Calculated properties

HSE12+SOC predicts that BiSO$_3$F(010) surface in P2$_1$/m, monoclinic (film thickness 7.1 Å) has a computed band gap of 3.86 eV.